Computed values

[GGA-PBEsol] Cu (space group Fm-3m), in shear on (111) along [-1-12], other stresses relaxed (remark: past the first instability in r2SCAN): shear component of the Cauchy stress at an imposed shear strain of 14% = 7.30 GPa, shear component of the Cauchy stress at an imposed shear strain of 17.5% = 8.85 GPa, shear component of the Cauchy stress at an imposed shear strain of 21% = 9.94 GPa, shear component of the Cauchy stress at an imposed shear strain of 24.5% = 10.5 GPa, shear component of the Cauchy stress at an imposed shear strain of 28% = 10.6 GPa, shear component of the Cauchy stress at an imposed shear strain of 31.5% = 10.3 GPa
[r²SCAN] Pt (space group Fm-3m), in shear on (111) along [11-2], other stresses relaxed (remark: a lower, probably false magnetic state was set aside; so low a stress is rough, and there may be a later peak; run without spin, though a magnetic state lies lower at the highest stress; sensitive to the electronic smearing): shear component of the Cauchy stress at an imposed shear strain of 7% = 0.92 GPa, shear component of the Cauchy stress at an imposed shear strain of 10.5% = 0.44 GPa
[GGA-PBEsol] calcium difluoride (CaF2) (space group No. 225), fluorite phase, (001)[100] shear deformation with the remaining strain components free to relax: shear component of the Cauchy stress at an imposed shear strain of 1.4% = 0.45 GPa, shear component of the Cauchy stress at an imposed shear strain of 3.5% = 1.14 GPa, shear component of the Cauchy stress at an imposed shear strain of 7% = 2.29 GPa, shear component of the Cauchy stress at an imposed shear strain of 10.5% = 3.44 GPa, shear component of the Cauchy stress at an imposed shear strain of 14% = 4.57 GPa, shear component of the Cauchy stress at an imposed shear strain of 17.5% = 5.67 GPa
[GGA-PBEsol] GaN (space group P63mc), wurtzite structure, under a constant hydrostatic pressure of 8 GPa, in shear on (0001) along [1-100], other stresses relaxed, stress and strain counted from the hydrostatic state: shear component of the Cauchy stress at an imposed shear strain of 21% = 15.7 GPa, shear component of the Cauchy stress at an imposed shear strain of 24.5% = 17.2 GPa, shear component of the Cauchy stress at an imposed shear strain of 28% = 18.3 GPa, shear component of the Cauchy stress at an imposed shear strain of 31.5% = 18.9 GPa, shear component of the Cauchy stress at an imposed shear strain of 35% = 18.7 GPa